Calculated properties

At the r2SCAN level, Si substituting for As (next to 2 Ga and 2 In) in ordered In0.25Ga0.75P0.25As0.75 (space group No. 1) (1 out of 12) shows a substitutional energy of 1.71 eV. According to HSE06, Pd substituting for Pt in SrPt2Cd4 (space group No. 136) (1 out of 8) has a substitutional energy of 0.05 eV. According to SG4, Te substituting for Sb in Cs2K2ZnSb2 (space group No. 166) (1 out of 8) has a substitutional energy of -0.25 eV. According to HSE06, Bi substituting for Ge (site 1 of 5) in Sn3Si5C3Ge5 (space group No. 6) (1 out of 10) has a substitutional energy of 2.03 eV. At the SevenNet-0 (machine-learned potential) level, P substituting for O (2-fold site) in GdSeO3Cl (space group No. 62) (1 out of 12) shows a substitutional energy of 4.26 eV. According to HSE06, Hg substituting for Ga (site 6 of 6) in ordered In0.25Ga0.75P0.875As0.125 (space group No. 160) (1 out of 18) has a substitutional energy of 2.18 eV. At the r2SCAN+SOC level, Te substituting for P in La8P3NS3 (space group No. 166) (1 out of 6) (remark: doubtful: it includes the strain energy of another functional's geometry) shows a substitutional energy of 0.51 eV. According to GAM, Re substituting for W in orthorhombic tungsten monoboride (1 out of 14) (remark: doubtful: it includes the strain energy of another functional's geometry) has a substitutional energy of 0.48 eV. At the r2SCAN level, Sc substituting for Ti in NiAs-type titanium monosulfide (1 out of 18) shows a substitutional energy of -0.63 eV. According to r2SCAN, Ti substituting for Hf in HfZrSn (space group No. 157) (1 out of 9) has a substitutional energy of -0.03 eV. According to HSE06, Pd substituting for Ru (14-fold site) in Ru2PtNiAl4 (space group No. 99) (1 out of 8) (remark: doubtful) has a substitutional energy of -0.53 eV. According to PBEsol, Pb substituting for Cu in cuprous chromite (space group No. 63) (1 out of 8) has a substitutional energy of 1.00 eV. At the rev-vdW-DF2 level, Ti substituting for Nb in Nb2Ge (space group No. 140) (1 out of 16) (remark: doubtful: it includes the strain energy of another functional's geometry) shows a substitutional energy of -0.42 eV. At the PET-OMat-S (machine-learned potential) level, In substituting for Cu in delafossite YCuO2 (space group No. 166) (1 out of 13) shows a substitutional energy of 0.51 eV. According to MACE-MPA-0+D3(BJ) (machine-learned potential), Si substituting for In in CuHg2InS4 (space group No. 31) (1 out of 4) has a substitutional energy of 0.28 eV. According to r2SCAN+SOC, Se substituting for Te in La3Te4 (space group No. 220) (1 out of 16) (remark: doubtful: it includes the strain energy of another functional's geometry) has a substitutional energy of -0.60 eV. At the BEEF-vdW level, Zn substituting for Ga (13-fold site) in YRuCo2Ga4 (space group No. 166) (1 out of 16) (remark: doubtful: it includes the strain energy of another functional's geometry) shows a substitutional energy of 0.57 eV. At the PBEsol level, Al substituting for Zn in Mg3AuZn2 (space group No. 123) (1 out of 8) shows a substitutional energy of 0.21 eV. According to HSE06, Pb substituting for Ga in TiNbMoGa (space group No. 99) (1 out of 8) has a substitutional energy of 1.51 eV. At the HSE06 level, Al substituting for Ge in HfRu2Ge (space group No. 225) (1 out of 8) shows a substitutional energy of -0.60 eV. According to MS0, I substituting for Br in Fr2ScTlBr6 (space group No. 225) (1 out of 24) (remark: doubtful: it includes the strain energy of another functional's geometry) has a substitutional energy of 0.64 eV. At the r2SCAN-L level, Sb substituting for As in ordered ScP0.5As0.5 (space group No. 123) (1 out of 8) (remark: doubtful: it includes the strain energy of another functional's geometry) shows a substitutional energy of 1.46 eV. At the PBEsol level, Br substituting for S in V5S4 (space group No. 87) (1 out of 12) shows a substitutional energy of 2.24 eV. At the PET-OMAD-S+D3(BJ) (machine-learned potential) level, a substitutional Si dopant in alpha-arsenic (1 out of 54) (remark: doubtful: it relaxed to a cell whose proportions differ from the given one's by over 8%) shows a substitutional energy of 0.04 eV. According to PBEsol, Ti substituting for Nb in NbVGe2Sb2 (space group No. 99) (1 out of 4) has a substitutional energy of -0.38 eV. At the r2SCAN+SOC level, Te substituting for B in dinickel boride (space group No. 140) (1 out of 8) (remark: doubtful: it includes the strain energy of another functional's geometry) shows a substitutional energy of 4.16 eV. At the SG4 level, I substituting for Te in RbAuTe (space group No. 194) (1 out of 8) shows a substitutional energy of 0.52 eV. According to HSE06, In substituting for Nb (site 1 of 2) in monoclinic Nb6C5 (1 out of 18) has a substitutional energy of 4.96 eV. At the r2SCAN level, Ir substituting for Si in epsilon-FeSi-type nickel monosilicide (1 out of 16) shows a substitutional energy of -1.54 eV. At the MACE-MPA-0 (machine-learned potential) level, Co substituting for Cu (site 3 of 6) in AgCu2 (space group Cm) (1 in 24) shows a substitutional energy of 0.83 eV. At the PBEsol level, Sb substituting for Mg in MgCoF5 (space group No. 15) (1 out of 8) (remark: not the ground state) shows a substitutional energy of 2.97 eV. According to r2SCAN, Bi substituting for Mo in molybdenum phosphide (space group No. 156) (1 out of 18) has a substitutional energy of 6.14 eV.